DFT results

Within r2SCAN ΔSCF, Ga-site Ca paired with Ga-site Ti (CaGa–TiGa) in beta-Ga2O3 (charge 0, on the Ga site with 6 O at 1.94 to 2.07 Å, atom: Ca with 6 O at 2.15 to 2.35 Å, part of the defect) (remark: such values missed their lab check, which had only other elements) is found to have a Ca 2p BE shift referenced to the calcium-on-gallium defect with charge -1 of 0.58 eV, an initial-state Ca 2p binding-energy shift with respect to the Ca_Ga defect with charge -1 of 0.60 eV and a final-state relaxation contribution to the Ca 2p BE shift (reference: Ca on the Ga sublattice at charge -1) of -0.02 eV.
Zr-site Ca paired with a vacancy on the O sublattice (CaZr–VO) in monoclinic ZrO2 [No. 14] (charge -2, on the O site with 3 Zr at 2.05 to 2.16 Å, atom: Ca with 6 O at 2.20 to 2.41 Å, part of the defect) was studied in PBEsol ΔSCF on r2SCAN geometries (remark: such values missed their lab check, which had only other elements), where its Ca 2p BE shift referenced to the calcium-on-zirconium defect with charge -2 equals -0.23 eV.